| Compound | Symmetry | Method | Result |
|---|---|---|---|
| Sr2Pt4In3Ge | P-4m2, tetragonal | r²SCAN | occupation n_5d per Pt atom 9.2; occupied Pt 5d band centre relative to EF -3.17 eV; occupation n_5s per In atom 1.3; occupied In 5s band centre relative to EF -5.93 eV; occupation n_5p per In atom 2.2; occupied In 5p band centre relative to EF -3.11 eV |
| La2Ni4AlSi3 | P-4m2 | r²SCAN | occupation n_3p per Al atom 2.2; occupied Al 3p band centre relative to EF -3.47 eV; occupation n_3p per Si atom 3.0; occupied Si 3p band centre relative to EF -3.15 eV |
| K9Fe2O7 | P213, cubic | r2SCAN+U | occupation n_3p per K atom 5.9; DOS-weighted average of E − E_VBM over occupied K 3p states -13.75 eV; occupation n_3d per Fe atom 6.0; DOS-weighted average of E − E_VBM over occupied Fe 3d states -3.96 eV; occupation n_2p per O atom 5.3; DOS-weighted average of E − E_VBM over occupied O 2p states -1.73 eV |
| Hf2AuC | Cmcm, orthorhombic | r²SCAN | occupation n_5d per Hf atom 2.9; occupied Hf 5d band centre relative to EF -2.93 eV; occupation n_5d per Au atom 9.5; occupied Au 5d band centre relative to EF -5.00 eV; occupation n_2p per C atom 3.4; occupied C 2p band centre relative to EF -3.42 eV |
| FeSbAs | P21/c | r²SCAN | occupation n_3d per Fe atom 6.9; occupied Fe 3d band centre relative to EF -2.05 eV; occupation n_5s per Sb atom 1.7; occupied Sb 5s band centre relative to EF -9.25 eV; occupation n_5p per Sb atom 3.2; occupied Sb 5p band centre relative to EF -3.24 eV |
| Na2NiO2 | Cmc21, orthorhombic | r2SCAN+U | occupation n_3d per Ni atom 8.4; DOS-weighted average of E − E_VBM over occupied Ni 3d states -1.90 eV; occupation n_2p per O atom 5.2; DOS-weighted average of E − E_VBM over occupied O 2p states -3.15 eV |
| BaRhBiSb | P4/nmm, tetragonal | r2SCAN+rVV10 | occupation n_5p per Ba atom 6.0; occupied Ba 5p band centre relative to EF -13.74 eV; occupation n_4d per Rh atom 8.5; occupied Rh 4d band centre relative to EF -2.73 eV; occupation n_6s per Bi atom 1.8; occupied Bi 6s band centre relative to EF -10.50 eV |
| IrAsO4 | I41md, tetragonal | r²SCAN | occupation n_2p per O atom 4.8; occupied O 2p band centre relative to EF -5.78 eV |
| K2YbMoO4(PO4) | Ibca, orthorhombic | r²SCAN | occupation n_4d per Mo atom 3.4; DOS-weighted average of E − E_VBM over occupied Mo 4d states -3.92 eV; occupation n_3p per P atom 1.0; DOS-weighted average of E − E_VBM over occupied P 3p states -4.89 eV; occupation n_2p per O atom 4.9; DOS-weighted average of E − E_VBM over occupied O 2p states -2.38 eV |
| Sr2LaSbO6 | P21/c | r²SCAN | occupation n_5p per Sb atom 1.1; DOS-weighted average of E − E_VBM over occupied Sb 5p states -3.72 eV; occupation n_2p per O atom 5.1; DOS-weighted average of E − E_VBM over occupied O 2p states -1.49 eV |
| Sc5SbSe4 | Immm, orthorhombic | r²SCAN | occupation n_4p per Se atom 4.8; occupied Se 4p band centre relative to EF -5.22 eV |
| HgB2F6 | C2/c, monoclinic | r2SCAN+rVV10 | occupation n_5d per Hg atom 10; DOS-weighted average of E − E_VBM over occupied Hg 5d states -4.54 eV; occupation n_2p per B atom 0.8; DOS-weighted average of E − E_VBM over occupied B 2p states -8.63 eV; occupation n_2p per F atom 5.5; DOS-weighted average of E − E_VBM over occupied F 2p states -7.17 eV |
| Gd4NCl5 | C2/m, monoclinic | r²SCAN | occupation n_3p per Cl atom 5.3; DOS-weighted average of E − E_VBM over occupied Cl 3p states -6.12 eV |
| Na4Pa3NbN8 | R-3m, rhombohedral | r²SCAN | occupation n_2p per N atom 4.0; DOS-weighted average of E − E_VBM over occupied N 2p states -2.18 eV |
| Y2ZrRhPt2Zn3 | Amm2, orthorhombic | r²SCAN | occupation n_5d per Pt atom 9.0; occupied Pt 5d band centre relative to EF -3.77 eV; occupation n_3d per Zn atom 10; occupied Zn 3d band centre relative to EF -7.32 eV |
| La3CeO4Cl4 | Pmm2, orthorhombic | r2SCAN+U | occupation n_4f per Ce atom 1.2; DOS-weighted average of E − E_VBM over occupied Ce 4f states -0.38 eV; occupation n_2p per O atom 4.7; DOS-weighted average of E − E_VBM over occupied O 2p states -3.75 eV; occupation n_3p per Cl atom 5.4; DOS-weighted average of E − E_VBM over occupied Cl 3p states -4.50 eV |